compound; space group; case; theory; remark; result
Sr₂TeF₂; I4/mmm; substitutional S on the F site, at the defect's most favorable μ limit; r²SCAN with HSE06 band edges; further charges may be stable; "defect formation energy of the 0 charge state for EF at the valence band edge 2.21 eV; defect formation energy of the -1 charge state for EF at the valence band edge 2.71 eV"
CdInSbTe; R3m; Cd-on-In antisite defect, at the defect's most favorable μ limit; r²SCAN+rVV10 with HSE06 band edges; -; "defect formation energy of the 0 charge state for EF at the valence band edge 0.71 eV; defect formation energy of the -1 charge state for EF at the valence band edge 0.75 eV"
IrSiS; P2₁/c; Si vacancy defect, at the defect's most favorable μ limit; r²SCAN with HSE06 band edges; further charges may be stable; "defect formation energy of the -1 charge state for EF at the valence band edge 4.25 eV; defect formation energy of the -2 charge state for EF at the valence band edge 5.49 eV; defect formation energy of the -3 charge state for EF at the valence band edge 7.35 eV"
Sr₃Mg₂Cu₂As₄; P-3m1; substitutional Li on the Mg site, at the defect's most favorable μ limit; r²SCAN with HSE06 band edges; -; "defect formation energy of the 0 charge state for EF at the valence band edge -0.07 eV; defect formation energy of the -1 charge state for EF at the valence band edge -0.06 eV"